* AuNiPdTi (I4̄m2, No. 119): DFT-HSE06 density of states within about 0.2 eV of the Fermi level 0.296 states/eV per atom, mean Fermi velocity 5.986 10⁵ m/s
* Ir₂LaSrGe₄(010) surface (Amm2, No. 38), slab thickness = 4.4 Å: optB88-vdW density of states within about 0.2 eV of the Fermi level 0.552 states/eV per atom
* ordered NiGa₀.₈Al₀.₂(110) surface (P4/mmm, No. 123), slab thickness = 6.1 Å: DFT-r2SCAN density of states within about 0.2 eV of the Fermi level 0.577 states/eV per atom
* InAg₂, (101)-cut slab, thickness ≈ 8 Å, indexed as {610} in the underlying cubic cell: DFT-HSE06 density of states within about 0.2 eV of the Fermi level 0.330 states/eV per atom
* IrSn2 (Fm-3m): DFT-HSE06 density of states within about 0.2 eV of the Fermi level 0.350 states/eV per atom, mean Fermi velocity 9.233 10⁵ m/s
* IrTi₃(110) surface (Fm3̄m, No. 225), slab thickness = 8.8 Å: DFT-PBEsol density of states within about 0.2 eV of the Fermi level 1.492 states/eV per atom
* Al₄Cu₂Ti₃(010) surface (C2/m, No. 12), slab thickness = 8.5 Å: DFT (LDA) density of states within about 0.2 eV of the Fermi level 0.840 states/eV per atom
* MoW₂Ta(110) surface (P4mm, No. 99), slab thickness = 6.7 Å: WC density of states within about 0.2 eV of the Fermi level 1.004 states/eV per atom
* Al₂AuPtCa (P4/nmm, No. 129): DFT-PBEsol density of states within about 0.2 eV of the Fermi level 0.508 states/eV per atom, shear modulus (Hill average) 22.83 GPa, Young's modulus (Hill average) 63.71 GPa, elastic constant C11 120.8 GPa, elastic constant C12 76.26 GPa, elastic constant C13 101.4 GPa
* MoNiCu (P-6m2): DFT (LDA) density of states within about 0.2 eV of the Fermi level 0.405 states/eV per atom, mean Fermi velocity 4.399 10⁵ m/s
* In₃Sc₂Sr(101) surface (P4/mmm, No. 123), slab thickness = 13.8 Å: DFT-PBEsol density of states within about 0.2 eV of the Fermi level 0.790 states/eV per atom
* CuPd₃Fe(001) surface (Cmcm, No. 63), slab thickness = 5.8 Å: DFT-HSE06 (remark: doubtful: the cells may be in different spin or electronic states, so their differences needn't come from the stated change) density of states within about 0.2 eV of the Fermi level 0.239 states/eV per atom, spin polarisation near the Fermi level -29.30 %, largest spin moment on one atom 3.745 μB
* Ni₄Ti(110) surface (I4/m, No. 87), slab thickness = 4.0 Å: DFT-HSE06 density of states within about 0.2 eV of the Fermi level 0.439 states/eV per atom
* Zr2ZnC (Cmcm), (001) surface, 4.5 Å film: AM05 density of states within about 0.2 eV of the Fermi level 0.701 states/eV per atom
* CuPdHf (I4mm, No. 107): DFT (LDA) density of states within about 0.2 eV of the Fermi level 0.405 states/eV per atom, mean Fermi velocity 4.924 10⁵ m/s
* TiTa (Cmmm): DFT-r2SCAN density of states within about 0.2 eV of the Fermi level 1.558 states/eV per atom